DFT results

compound  space group  functional  calculated energy gap [eV]
Ag2GaBSe4  I-4  DD-r2SCANH with spin-orbit coupling  2.05